| Compound | Symmetry | Method | Computed band gap [eV] |
|---|---|---|---|
| Y2ScAlO6 | P21/c | HSE06 | 6.34 |